Simulation summary

Q: What does RPBE ΔSCF on r2SCAN+rVV10 geometries give for a surface Ru atom (bonded to 9 Ru, and to S of the adsorbate; level with the adsorbate-free surface's top heavy atom; one of 2 alike) beside intact adsorbed BuSH on clean Ru(0001) (adsorbed at a surface density of 0.99 × 10¹⁴ per cm²) (remark: its lab check passed, but had no case like this; at best metastable, as a reacted form is lower)?
A: The core-level Ru 3d5/2 binding energy (from the Fermi level, calibrated to one measured line) is 279.76 eV and the core-level Ru 3d5/2 binding-energy shift (relative to the substrate's own line) is -0.24 eV.

Task: estimate the PBEsol ΔSCF on r2SCAN+rVV10 geometries result for a surface Ru atom (bonded to 6 Al and 4 Ru, and to N and O of the adsorbate; level with the adsorbate-free surface's top heavy atom) beside reacted NO (split into N (on Al and Ru) and O (on Al and Ru)) on pristine RuAl (110) facet (adsorbed at a surface density of 1.00 × 10¹⁴ per cm²) (remark: its lab check passed, but had no case like this; its calibration, in a metal, may not carry over; other products may be lower).
Answer: core-level Ru 3d5/2 binding energy (from the Fermi level, calibrated to one measured line) 279.37 eV